| Compound | Symmetry | Functional | Conduction-band effective mass [m_0] |
|---|---|---|---|
| SrMg3SnN4 | Cm | optPBE-vdW | 0.19 |